First-principles data

crystal	method	remark	log10 of the forward rate coefficient in s⁻¹ at 200 °C	log10 of the forward rate coefficient in s⁻¹ at 300 °C	log10 of the forward rate coefficient in s⁻¹ at 400 °C	log10(k_rev/s⁻¹) at 300 °C, per site at unit coverages
reaction CH3O(a) → CH3(a) + O(a) on RhSi(011) in the MnP structure with Si termination (axes b < a < c)	harmonic transition-state theory on optB88-vdW//rev-vdW-DF2	the same calculation in rev-vdW-DF2 missed its lab check on barriers	-10.6	-6.6	-3.8	-6.2